compound  symmetry  case  functional  remark  highest-frequency Γ mode without LO–TO splitting [cm⁻¹]
As3 Ga4 In1 N2  R3m, rhombohedral  external pressure of 6 GPa  r²SCAN  without LO-TO splitting  642
K4H3F  I4/mmm  -  SevenNet-0 (machine-learned potential)  without LO-TO splitting  608
CaAg2InS4  I-42m  -  HSE06  without LO-TO splitting  322
Pt1 Sr1 Zn1  P6_3/mmc, hexagonal  lattice parameters set to BaPtZn values  HSE12  without LO-TO splitting  164
Ge1 I1 Na1 O6  P312, trigonal  under biaxial strain of -2% in the (0001) plane  HSE06  without LO-TO splitting  757
Cl3 Sn1  C2/m, monoclinic  -  PBEsol+D3  without LO-TO splitting  369
Nb1 O6 Sc1 Sr2  Fm-3m, cubic  lattice parameters set to Ba2ScNbO6 values  N12  without LO-TO splitting  797
Ag1 Al1 Ba1 Ge2  I-4m2, tetragonal  -  PET-OMAD-S (machine-learned potential)  without LO-TO splitting  256
Hg1 K2 Se4 Si1  I-42m, tetragonal  uniaxial ε_[001] = +2.4%, ε⊥ = 0  r²SCAN  without LO-TO splitting  394
Mo1 Pd4  R-3m, rhombohedral  -  SevenNet-0 (machine-learned potential)  without LO-TO splitting  238
NiSn  P213  -  HSE12s  without LO-TO splitting  196
Ca4 Se1 Sn2 Te7  Pm, monoclinic  -  PBEsol  without LO-TO splitting  191